{"compound": "tetragonal Zr2VW3", "space_group": "P4/mmm, No. 123", "method": "r2SCAN+SOC", "N(E) within ~0.2 eV of E_F [states/eV per atom]": 1.298}
{"compound": "orthorhombic CoSn4", "space_group": "Ccce, No. 68", "method": "PBEsol", "formation enthalpy [eV/atom]": -0.1}
{"compound": "monoclinic V4Cd5O12", "space_group": "C2/c, No. 15", "method": "HSE06", "net magnetic moment μ [μB/atom]": 0.3}
{"compound": "cubic NaYCo4O8", "space_group": "F-43m, No. 216", "method": "CHGNet 0.3.0 (machine-learned potential)", "atomic volume [A^3/atom]": 12}
{"compound": "tetragonal Y2CoNi3Si4", "space_group": "P-4m2, No. 115", "method": "PBEsol", "N(E) within ~0.2 eV of E_F [states/eV per atom]": 0.524, "spin polarisation near the Fermi level [%]": 3.80, "largest single-site spin moment (m_max) [μ_B]": 0.411}
{"compound": "tetragonal LaPt2Pb2", "space_group": "P4/nmm, No. 129", "system": "keeping the LaPt2Ge2 lattice", "method": "r2SCAN", "N(E) within ~0.2 eV of E_F [states/eV per atom]": 0.463}
{"compound": "tetragonal Al2SSe2", "space_group": "I41md, No. 109", "system": "-3.6% axial strain along [110] at fixed cross-section", "method": "rSCAN", "electron effective mass [m_0]": 0.41}
{"compound": "monoclinic RbTlP", "space_group": "C2/m, No. 12", "method": "PBEsol", "Hill shear modulus [GPa]": 17.00, "modulus of elasticity (Hill average) [GPa]": 41.82, "Poisson's ratio (Hill)": 0.230, "longitudinal sound speed in the polycrystalline material [km s⁻¹]": 2.825, "aggregate shear-wave velocity V_S [km s⁻¹]": 1.673, "θ_D from the mean sound velocity [K]": 179.1}